Simulation summary

Calculations on Ge₅Si₇ (Cm) ((001) biaxial strain, ε = +0.5%) with Tersoff (force field) yield a strain energy Es of 0.487 meV/atom and an average in-plane normal stress (+ tensile, − compressive) of 0.757 GPa.
With PBE+D3(BJ), we obtain for ordered TaWS₂.₅Se₁.₅ (Cm) a lattice parameter a of 25.13 angstrom, a b lattice parameter of 3.281 angstrom, a lattice parameter c of 5.680 angstrom, a volumetric mass density of 8.194 g/cm3, a ⟨dNN⟩ of 2.454 angstrom and a conventional unit cell angle β of 102.8 degrees.
Calculations on ordered Mo₀.₇₅W₀.₂₅S₂ (Imm2) with MACE-MPA-0 (machine-learned potential) (remark: doubtful: it includes the strain energy of another functional's geometry) yield a heat of formation of -0.85 eV per atom.
With revTPSS, we obtain for FeCo₂Ni (P4/mmm) ((100) biaxial strain, ε = -0.5%) a magnetic moment of 1.64 Bohr magnetons per atom.
Calculations on a 2D form of PbS with MS2 yield an ionization energy of 4.52 eV.
With PBE, we obtain for HgBe₃S₄ (P3m1) a volumetric mass density of 4.333 g/cm3, a ⟨dNN⟩ of 2.150 angstrom, a lattice parameter a of 3.584 angstrom, a lattice parameter c of 12.26 angstrom and an average distance from the Be site to its 4 nearest neighbors of 2.157 angstrom.
With PET-OMat-S (machine-learned potential), we obtain for NbCrN (P4/nmm) ((001) biaxial strain, ε = +2.4%) a strain energy Es of 23.22 meV/atom and an average in-plane normal stress (+ tensile, − compressive) of 12.96 GPa.
Calculations on A-La₂O₃ with r2SCAN+D3(BJ) yield a me* of 1.32 m_0.
With PBE+rVV10L, we obtain for CaTi₂O₅ (Pmmn) (at 5 gigapascals) a hole eff. mass (directional harmonic avg.) of 2.284 m_0.
With PBEsol, we obtain for HfVTi2O8 (Cmmm) a mean atomic volume of 10.8 A^3/atom.
With PET-MAD-S 1.6 (machine-learned potential), we obtain for LiFeP (P4/nmm) (uniaxial strain ε = -1.5% along [001]) a lowest q = 0 optical phonon frequency ν_opt (minus sign if imaginary) of 249.0 cm-1.
Calculations on TaW3CN3 (P3m1) with PBE yield a mean atomic volume of 10.6 A^3/atom.
Calculations on Bi₃Sb₅ (R3m) with PET-OMat-S+D3(BJ) (machine-learned potential) yield a compression modulus of 38 GPa.
Calculations on ordered PbHf₀.₅Ti₀.₅O₃ (P4mm) with PBEsol yield a static relative permittivity of 151.0.
With r2SCAN+rVV10, we obtain for Ni₃PtSi₄ (Pm) a density of electronic states g(E) within roughly 0.2 eV on either side of the Fermi level of 0.286 states/eV per atom.
With Tersoff (force field), we obtain for ordered Si₀.₅Ge₀.₅ (P3̄m1) a lowest q = 0 optical phonon frequency ν_opt (minus sign if imaginary) of 84.63 cm-1.